clean (111) facet of Cu, reaction C2F3O2* → CF3* + CO2 at a full inhibitor layer of CF3COOH (bound by CF3COOH → C2O2F3* + ½ H2; 6.1 per nm²), 1.48 nm² of surface per supercell
functional: transition-state theory on r²SCAN+rVV10
remark: this method missed its lab check on layers' densities and losses; faster ways of decomposing weren't searched; other bonds change too; with estimated vibrations
log₁₀ of the net reaction rate per surface site (s⁻¹) at 150 °C, side reactions ignored: -18.1
log₁₀ of the net reaction rate per surface site (s⁻¹) at 250 °C, side reactions ignored: -12.1
log₁₀ of the net reaction rate per surface site (s⁻¹) at 350 °C, side reactions ignored: -8.0
log₁₀ of the net reaction rate per surface site (s⁻¹) at 450 °C, side reactions ignored: -5.1

elementary step CHCHCHCHCH* → CHCHCHCH* + CH* on TiN(100) with mixed N/Ti termination
functional: RPBE//rev-vdW-DF2
forward activation barrier from the adsorbed reactant: 1.62 eV

amorphous Al2O3 with 7.2 OH/nm², reaction [C2H3O2]* + AlMe3 → Me* + [C2H3O2]AlMe2* (AlMe3 = trimethylaluminium) at a full inhibitor layer of acetic acid (bound by AcOH + OH* → C2H3O2* + H2O; 5.4 per nm²), 1.11 nm² of surface per supercell
functional: r²SCAN+rVV10
remark: not checked against measurements; one patch of a glass that a learned potential made; the reference layer relaxed to a lower form; the slab has a lower form
energy of the adsorbed products relative to the separated reactants: 0.17 eV

a-In–Ga–Zn–O with cation ratio In:Ga:Zn = 1:1:2, O atom (bonded to 2 In, 1 Ga and 1 Zn; 2.39 Å from the defect) at an O vacancy holding one H (charge +1; as H on metal; the missing O was bonded to 1 In, 1 Ga and 1 Zn; nearest metals Ga at 1.6 Å, In at 2.1 Å, Zn at 2.4 Å, Zn at 3.2 Å and Zn at 3.3 Å)
functional: r²SCAN
remark: not checked against measurements; a learned potential made the glass; without the cell's charged background, about 0.2 eV higher per unit of positive charge; with the core hole its sign may differ
initial-state chemical shift of the O 1s binding energy from its mean in the defect-free film: -0.20 eV
initial-state O 1s core-level shift (CLS) from the same atom's binding energy in the pristine structure: 0.51 eV